Computed values

non-crystalline InGaZnO<sub>4</sub> formed by cooling at 270 kelvin per picosecond, Ga atom (bonded to 4 O at 1.83 to 1.88 Å), quenched sample no. 3, free of defects
functional: LAK on r2SCAN geometries
remark: such values missed their lab check; a learned potential made the glass
⁷¹Ga quadrupole coupling constant (C_Q): 14.2 MHz